First-principles data

| Crystal | Space group | Method | Bulk modulus [GPa] |
|---|---|---|---|
| Mg4GaSb | R-3m | PET-MAD-S 1.6 (machine-learned potential) | 46 |